Computed values

Cu₇Ag (110) (Pmmm, No. 47) was studied in r²SCAN, where its E_vac − E_F equals 4.73 eV.
Y₃Ga₃Si (Imm2, No. 44) was studied in r²SCAN, where its shear elastic modulus equals 59 GPa and its Young's modulus E equals 142 GPa.
Within r2SCAN+rVV10, PbSnTe₂ (R3̄m, No. 166) is found to have a particle elongation (Gibbs–Wulff construction) of 1, an ECS flatness of 1, a surface area fraction of the dominant form on the equilibrium crystal shape of 25 %, an average surface energy of the equilibrium crystal shape of 0.373 J/m2, a ΔE_f (5 nm particle) of -0.284 eV per atom and a sphericity Ψ of the equilibrium particle shape of 0.95.
Within r²SCAN, SmMgPt (202̄1) (P6̄2m, No. 189) is found to have a γ_surf of 1.14 J/m2.
1T-MoS₂ (P3̄m1, No. 164) was studied in optB86b-vdW, where its total magnetic moment per atom equals 0.00 μB/atom.
Within r²SCAN, Ac3Mg2Au3In (Amm2) is found to have a heat of formation of -0.75 eV per atom.
Ga₂TeSe₂ (110) (I4₁md, No. 109) was studied in r²SCAN (remark: on (110), next to Ga and Se), where its E_a(H₂(g) dissociative adsorption, r2SCAN) equals 0.92 eV, its H₂ dissociation TS energy (r2SCAN) equals 0.92 eV and its H₂ dissociated-state energy with the fragments next to each other (r2SCAN meta-GGA) equals 0.13 eV.
Mn₂FeGeN (P4/mmm, No. 123) was studied in r²SCAN, where its shear elastic modulus equals 64 GPa and its Young's modulus E equals 162 GPa.